Computed values

At the r²SCAN level, a niobium dopant on a tantalum site (site 2 of 2) in VTi₂Ta₃C₆ (space group P-1) (sublattice concentration 1/6) shows a substitution energy of 0.2 eV.